Simulation summary

bare Ru(0001), reaction Hf(MeCp)2Me(OMe) → Hf(MeCp)2(OMe)* + Me* (Hf(MeCp)2Me(OMe) = methoxo(methyl)bis(methylcyclopentadienyl)hafnium) at a full inhibitor layer of (dimethylamino)trimethylsilane (bound by SiMe3(NMe2) → SiC5H14N* + ½ H2; 1.9 per nm²), 1.57 nm² cell by rev-vdW-DF2//r²SCAN+rVV10 (remark: not checked against measurements; a product has no bond to the surface, and might desorb; the inhibitors move aside, over an unknown barrier) → reaction energy (from the separated reactants to the adsorbed products) 0.43 eV
α-cristobalite SiO2(101) with 2.4 OSiMe3 and 2.4 OH per nm², Hf atom (bonded to 4 Br, and to O of the surface) of intact adsorbed HfBr4, coverage 0.61 per nm² by r²SCAN+rVV10 (remark: one of several forms of this termination) → shortest bond length Hf-Br 2.43 Å, longest bond length Hf-Br 2.55 Å, bond length Hf-O (to the surface) 2.29 Å, height above the adsorbate-free surface's top heavy atom -1.2 Å
adsorbed rhodium cluster of 3 atoms on clean MgO(100), putative global minimum, unreacted with the surface by r²SCAN+rVV10 (remark: this method missed its lab check) → binding energy per atom against isolated adatoms (positive if bound) 1.30 eV, energy to detach one atom as an isolated adatom 2.12 eV, energy per atom relative to the bulk metal 2.97 eV, binding energy per atom against free atoms (positive if bound) 2.82 eV
amorphous phase of In-Ga-Zn-O with 1:2:1 cation stoichiometry, O atom (bonded to 1 In and 2 Ga at 1.80 to 2.11 Å), pristine structure from quench run 3 by LAK on r²SCAN geometries (remark: such values missed their lab check; a learned potential made the glass) → quadrupole coupling C_Q of ¹⁷O 4.38 MHz
amorphous InGaZnO4 (cooled at 270 K/ps), O atom (neighbours Ga at 1.78 Å (which has 4 O), Zn at 1.93 Å (5 O), In at 2.16 Å (5 O); 2.53 Å from the defect) at interstitial H (charge -1; as H on metal; nearest metals Zn at 1.7 Å, In at 1.8 Å, Ga at 3.0 Å, Zn at 3.0 Å and Ga at 3.5 Å) by r²SCAN (remark: such values missed their lab check; a learned potential made the glass; usually not the lowest form at this charge) → quadrupole coupling C_Q of ¹⁷O 5.45 MHz, field-gradient asymmetry η 0.58
zinc-blende Si0.5Ge0.5, Ta replacing Si (TaSi), ordered compound, not a random alloy, M_tot(q = +1) = 0 μB, M_tot(q = 0) = 1 μB, q = +1 in a local, not global, energy minimum by DD-r²SCAN (remark: such values missed their lab check) → relaxation energy (charge +1, from the geometry of charge 0) 0.03 eV, Huang Rhys factor (charge +1, from the geometry of charge 0) 1.6, effective phonon energy (charge +1, along the +1/0 configuration coordinate) 20 meV, relaxation energy (charge 0, from the geometry of charge +1) 0.03 eV, Huang Rhys factor (charge 0, from the geometry of charge +1) 1.5, effective phonon energy (charge 0, along the +1/0 configuration coordinate) 20 meV
a free-standing (100) film of 6 cation layers cut from cubic (fluorite, Fm-3m) CeO2, with 3 H2O taken up on each face per 29 Å² cell by PBEsol on r²SCAN+rVV10 geometries (remark: the same calculation in r2SCAN+rVV10 missed its lab check) → surface energy (mean of both faces, relative to the crystal and free H2O at 0 K) -0.3 J/m2, energy change from the bare film (per H2O taken up, negative if favorable) -1.204 eV
LaB2C2 (space group P4/mbm), r2SCAN structure by r²SCAN → product ρλ of resistivity and mean free path (constant mean free path, along a) 14.5 ×10⁻¹⁶ Ω m², product ρλ of resistivity and mean free path (constant mean free path, along c) 27.4 ×10⁻¹⁶ Ω m², product ρλ of resistivity and mean free path (constant mean free path, from the conductivity's mean over directions) 17.2 ×10⁻¹⁶ Ω m²
P replacing one S atom in an isolated Janus MoSSe monolayer of 2H type by rev-vdW-DF2 (remark: such values missed their lab check) → transition level above valence band (+1/0) -0.27 eV, transition level below conduction band (+1/0) 1.88 eV, transition level relative to the vacuum level (+1/0) -6.13 eV, transition level above valence band (0/-1) 0.64 eV, transition level below conduction band (0/-1) 0.98 eV, transition level relative to the vacuum level (0/-1) -5.22 eV
the gas-phase reaction Hf(NEt2)4 → Hf(NHEt)(NEt2)3 + C2H4 by ωB97M-V//PBE0-D3(BJ) (remark: not checked against measurements) → activation enthalpy at 298 K (one step) 263.8 kJ/mol, Gibbs energy of activation at 298 K and 1 bar (one step) 268 kJ/mol, Gibbs energy of activation at 500 K and 1 bar (one step) 270 kJ/mol, Gibbs energy of activation at 700 K and 1 bar (one step) 271 kJ/mol
an adatom of Au on free-standing monolayer 1T-HfSe2 by HSE (remark: not checked against measurements) → binding energy of the free neutral atom to the sheet (positive if bound) 0.86 eV
vapor-phase ligand metathesis of TiCl4 with BH3 giving TiHCl3 and BH2Cl by ωB97X-D3(BJ) → Ti-H distance (new bond in the first product) 1.65 Å, Ti-H Mayer bond order (new bond in the first product) 0.97, Hirshfeld charge on the Ti in the first product 0.44 e
gaseous GaMe2(nPr)⁻, doublet, anion of: dimethyl(propyl)gallium by ωB97X-D3(BJ) (remark: the ion is at best metastable) → Hirshfeld charge on the Ga atom 0.05 e, Hirshfeld charge on each methyl ligand -0.34 e, Hirshfeld charge on the propyl ligand -0.37 e, Hirshfeld spin population on the Ga atom 0.72, Hirshfeld spin population on each methyl ligand 0.09, Hirshfeld spin population on the propyl ligand 0.11
*RhCl3 + *Si → *RhCl2 + *SiCl on Rh(111) by optB88-vdW//rev-vdW-DF2 (remark: the same calculation in rev-vdW-DF2 missed its lab check; the barrier may be too low, as DFT didn't follow the whole path) → activation barrier from the separately adsorbed reactants 0.21 eV
aqueous reaction HOOCCOOH + Sn(OH)3(OGa(OH)2(H2O)) → Ga(OH)2(OC(O)(C(O)(OH)))(H2O) + Sn(OH)4, pure water as a continuum only, non-dissociated solutes at 1 mol/L by PBE0-D3(BJ)/SMD//B3LYP-D4 (remark: checked against only a few measurements) → Gibbs energy of reaction at 25 °C -26.4 kJ/mol
the gas-phase reaction YCp3 + NH3 → YCp2(NH2) + CpH by transition-state theory on ωB97M-V//PBE0-D3(BJ) (remark: not checked against measurements; the saddle lies below the separated products; the barrier from the reactants' complex may be much higher) → log10 of the rate per molecule in s⁻¹ under 100 Pa of the co-reactant (200 °C) -4.7, log10 of the rate per molecule in s⁻¹ under 100 Pa of the co-reactant (300 °C) -3.4, log10 of the rate per molecule in s⁻¹ under 100 Pa of the co-reactant (400 °C) -2.4
gas-phase dissociative ionization e⁻ + SbH2(OiPr) → SbH2⁺ + OiPr + 2 e⁻ by B2GP-PLYP-D3(BJ)//ωB97X-D3(BJ) (remark: not checked against measurements) → thermochemical threshold energy at 0 K 11.43 eV
amorphous phase of In-Ga-Zn-O with 5:1:3 cation stoichiometry, In atom (bonded to 5 O and 1 H; to 6 O without the defect; 2.33 Å from the defect) at an O vacancy holding one H (charge +1; as H on metal; the missing O was bonded to 2 In and 2 Zn; nearest metals Zn at 1.7 Å, In at 2.5 Å, In at 2.7 Å, Zn at 2.8 Å and Ga at 3.1 Å) by LAK on r²SCAN geometries (remark: such values missed their lab check, which had only other elements; a learned potential made the glass; includes a lasting rearrangement of the glass; the sign means little, as η is near 1) → quadrupole coupling C_Q of ¹¹⁵In 214 MHz
isolated Kr⁰–Tc⁰ atom pair, most stable electronic state found within the spin-unrestricted approach by scalar-relativistic CCSD(T) (remark: unlike r2SCAN's) → net number of unpaired spins (1 Å apart) 1, net number of unpaired spins (1.3 Å apart) 1
vacancy-compensated Gd-doped Pca2₁ ZrO2, Gd on 6.25% of cation sites and vacancies on 1.56% of O sites, (001) thin film, in-plane biaxial strain -1%, one Zr30Gd2O63 quasirandom supercell, homogeneous ferroelectric switching along the polar/spacer layer-exchange path by r²SCAN+rVV10 → mean travel of the anions relative to the cations 0.533 Å, effective charge of an anion over its travel -2.03 e
gas-phase ion-pair formation e⁻ + TeCl(NEtMe) → Te(NEtMe)⁺ + Cl⁻ + e⁻ by PBE0-D3(BJ)//ωB97X-D3(BJ) (remark: not checked against measurements; a ground state's spin is unsure) → thermochemical threshold energy at 0 K 6.59 eV
the gas-phase reaction AlHI2 → AlHI + I by a collision-limit estimate on CCSD(T)//PBE0-D3(BJ) with Lindemann falloff (remark: not checked against measurements) → log10 of an upper bound on the rate constant in s⁻¹ (300 °C, in 100 Pa of N2) -18.0
atomic Zn adsorbate/Cu(111) system by detailed balance with unit sticking on optB88-vdW//rev-vdW-DF2 (remark: the same calculation in rev-vdW-DF2 missed its lab check on binding energies) → log10 of the desorption rate constant in s⁻¹ (200 °C) 2.6, log10 of the desorption rate constant in s⁻¹ (300 °C) 4.5, log10 of the desorption rate constant in s⁻¹ (400 °C) 5.9
N_O-H complex near the a-Al2O3/a-InGaZnO4 interface, z = 2.7 Å into amorphous InGaZnO4, with z = 0 at interface 2 by HSE (remark: one site in one model; a metastable level; the glass itself may hold the carrier; this method missed its lab check) → transition level above valence band of amorphous InGaZnO4 (+1/0) 0.94 eV